PBEsol+DMFT predicts that Na₂NiH₄ (space group I4/mmm, No. 139) has a largest long-lived d-shell local moment in the paramagnetic state of 0.107 μB and a max. instantaneous d moment of 0.971 μB.

PBEsol+DMFT predicts that TiPt₃Ag₂ (space group P2/m, No. 10) has a largest long-lived d-shell local moment in the paramagnetic state of 0.100 μB, a max. instantaneous d moment of 1.550 μB and a quasiparticle mass renormalisation of 1.061.

PBEsol+DMFT predicts that the (100) HfTi₂O surface (space group Cmmm, No. 65) (4.6 Å thick film) has a largest long-lived d-shell local moment in the paramagnetic state of 0.290 μB, a max. instantaneous d moment of 1.614 μB and a quasiparticle mass renormalisation of 1.270.

PBEsol+DMFT predicts that V_Ta⁰ in TaFeB₄ (space group P6/mmm, No. 191) (24 atoms per supercell) has a largest long-lived d-shell local moment in the paramagnetic state of 0.395 μB and a max. instantaneous d moment of 1.712 μB.

PBEsol+DMFT predicts that Ta₄Mo₃ (space group P6/mmm, No. 191) has a largest long-lived d-shell local moment in the paramagnetic state of 0.068 μB, a max. instantaneous d moment of 1.743 μB and a quasiparticle mass renormalisation of 1.031.

PBEsol+DMFT gives Zr_Ti in Cs₂Ag₂TiS₄ (space group P4₂/mcm, No. 132) (1 in every 4 substituted) a largest long-lived d-shell local moment in the paramagnetic state of 0.067 μB and a max. instantaneous d moment of 1.474 μB.

PBEsol+DMFT gives Mo5CuAl2 (space group P-4m2) a largest long-lived d-shell local moment in the paramagnetic state of 0.123 μB and a max. instantaneous d moment of 1.808 μB.

PBEsol+DMFT predicts that Rh₇Ni (space group Fm3̄m, No. 225) has a largest long-lived d-shell local moment in the paramagnetic state of 0.348 μB and a max. instantaneous d moment of 1.337 μB.

PBEsol+DMFT gives a neutral Li-on-Ru antisite in LiSc2RuO6 (space group P21/c) (40-atom cell) (remark: not the ground state) a largest long-lived d-shell local moment in the paramagnetic state of 1.544 μB and a max. instantaneous d moment of 2.145 μB.

PBEsol+DMFT predicts that MgRuGa₂ (space group P2₁/c, No. 14) has a largest long-lived d-shell local moment in the paramagnetic state of 0.079 μB, a max. instantaneous d moment of 1.390 μB and a quasiparticle mass renormalisation of 1.080.

PBEsol+DMFT gives Ni_Fe in Sc₂FeCo₃ (space group R3̄m, No. 166) (1 in every 4 substituted) a largest long-lived d-shell local moment in the paramagnetic state of 1.264 μB and a max. instantaneous d moment of 2.117 μB.

PBEsol+DMFT predicts that the (100) surface of TiPdAu2 (space group Pmmn) (9.4 Å film) has a largest long-lived d-shell local moment in the paramagnetic state of 0.546 μB, a max. instantaneous d moment of 1.712 μB and a quasiparticle mass renormalisation of 1.349.

PBEsol+DMFT predicts that MgMnIn₄Se₅S₃ (space group P1, No. 1) has a largest long-lived d-shell local moment in the paramagnetic state of 4.465 μB and a max. instantaneous d moment of 4.511 μB.

PBEsol+DMFT gives Rb_Ba in Ba₂ScRuO₆ (space group Fm3̄m, No. 225) (1 in every 6 substituted) (remark: not the ground state) a largest long-lived d-shell local moment in the paramagnetic state of 2.152 μB and a max. instantaneous d moment of 2.530 μB.

PBEsol+DMFT predicts that Mn_Lu in fergusonite LuNbO₄ (space group C2/c, No. 15) (1 in every 4 substituted) has a largest long-lived d-shell local moment in the paramagnetic state of 3.923 μB and a max. instantaneous d moment of 3.999 μB.

PBEsol+DMFT predicts that TiSnS2Se2 (space group Cm) has a largest long-lived d-shell local moment in the paramagnetic state of 0.000 μB and a max. instantaneous d moment of 1.427 μB.